crystal	space group	theory	mean interband ε2 from 800 to 2500 nm
hexagonal Ga3Rh2NiTi3	P-62m	r2SCAN	36
trigonal SnPd6La2	P-3m1	r2SCAN	28
tetragonal AlRu5Hf2B2	P4/mbm	r2SCAN	31
orthorhombic RhPdCuSe4	Imma	r2SCAN	18
orthorhombic SnZn5Zr6	Immm	r2SCAN	36
orthorhombic Sn4Pt4Y3	Immm	r2SCAN	30
orthorhombic GaZnRh2	Pmma	r2SCAN	17
NaBaPt2Pb4	Amm2	r2SCAN	31